Simulation summary

Task: estimate the r2SCAN+rVV10 result for monoclinic La4 P2 S1 Te1 [P2/m, No. 10] (remark: metallic, and in good metals electrons carry most of the heat).
Answer: Pugh's ratio B/G 1.79, vl 4.79 km s⁻¹, shear sound velocity 2.71 km s⁻¹, Debye velocity 3.01 km s⁻¹, Debye temperature 294 K and minimum lattice thermal conductivity 0.61 W/(m·K)

Task: estimate the r2SCAN+U result for CoPd2F9 [C2].
Answer: mean atomic volume 13 Å^3/atom

Q: What does HSE06 give for monoclinic H1 O2 Pa1 Se1 [P2₁/m, No. 11]?
A: The computed E_gap is 1.2 eV.

Task: estimate the r2SCAN result for tetragonal Pd4 Sc3 Sn1 [P4/mmm, No. 123].
Answer: electric field gradient (EFG) Vzz at palladium nuclei 4.58 ×10²¹ V/m², asymmetry parameter of the electric field gradient at Pd 0.61, absolute value of the nuclear quadrupole coupling constant of palladium 73.1 MHz, highest ν_NQR(Pd) 20.6 MHz, electric field gradient (EFG) Vzz at tin nuclei 3.82 ×10²¹ V/m² and asymmetry parameter of the electric field gradient at Sn 0.00

Q: What does r2SCAN+rVV10 give for the 119Sn Mössbauer spectrum of NaSnSb [P63mc]?
A: The tin isomer shift referenced to SnO₂ or CaSnO₃ is 2.40 mm/s, the Mössbauer quadrupole splitting of tin is 1.05 mm/s, the electric field gradient (EFG) Vzz at tin nuclei is -12.7 ×10²¹ V/m² and the asymmetry parameter of the electric field gradient at Sn is 0.00.

Task: estimate the r2SCAN result for rhombohedral Cu1 Ru2 Y4 [R3̄m, No. 166] (remark: metallic, and in good metals electrons carry most of the heat).
Answer: Pugh's ratio B/G 2.74, vl 4.39 km s⁻¹, shear sound velocity 2.17 km s⁻¹, Debye velocity 2.44 km s⁻¹, Debye temperature 258 K and minimum lattice thermal conductivity 0.61 W/(m·K)

Task: estimate the r2SCAN+rVV10 result for monoclinic K2 Po5 [C2/m, No. 12].
Answer: mean atomic volume 40 Å^3/atom

Q: What does HSE06 give for triclinic C₁₁H₈Cl₂N₂OS [P1̄, No. 2]?
A: The computed minimum direct energy gap is 4.38 eV and the computed Eg^SOC is 4.36 eV.

Task: estimate the r2SCAN result for orthorhombic Mn1 Pd1 Rh1 S4 [Imma, No. 74].
Answer: Mn 3d partial density of states at the Fermi level per eV per Mn atom 0.29, Pd 4d partial density of states at the Fermi level per eV per Pd atom 0.86, Rh 4d partial density of states at the Fermi level per eV per Rh atom 0.55 and S 3p partial density of states at the Fermi level per eV per S atom 0.44

Task: estimate the HSE06 result for orthorhombic Ce2 N3 Rh1 [Immm, No. 71].
Answer: computed E_gap 0.0 eV

Q: What does r2SCAN give for tetragonal Au4 Ta1 [I4/mmm, No. 139]?
A: The Ta 5d partial density of states at the Fermi level per eV per Ta atom is 0.91 and the Au 5d partial density of states at the Fermi level per eV per Au atom is 0.11.

Task: estimate the r2SCAN result for tetragonal C1 Sb1 Sc1 Y2 [P4/mmm, No. 123].
Answer: real part of the dielectric constant at a wavelength of 633 nm -0.24 and ε2 at 633 nm 8.4

Q: What does r2SCAN+rVV10 give for BaSrAsCl [R3m]?
A: The Sr–As nearest-neighbor distance is 3.08 angstrom, the Ba–As nearest-neighbor distance is 3.19 angstrom and the Sr–Cl nearest-neighbor distance is 3.25 angstrom.

Task: estimate the r2SCAN result for orthorhombic Ir2 Mo1 Ni1 [Pmmn, No. 59].
Answer: L* (CIELAB colour) 83, color coordinate a* 0.00, b* (CIELAB color) -3 and C* 3

Experiment gives TlFeF3 (Pm-3m) a Néel temperature of 100 K.
Q: What does r2SCAN+U give for TlFeF3 [Cmmm]?
A: The antiferromagnetic ordering temperature is 92 K, the T_MFA is 130 K, the Curie–Weiss temperature is -142 K, the magnon bandwidth is 17 meV and the speed of the fastest magnons is 6.2 km s⁻¹.

Q: What does HSE06 give for rhombohedral Al2 Ba1 Sb2 [R3̄m, No. 166]?
A: The computed E_gap is 0.1 eV.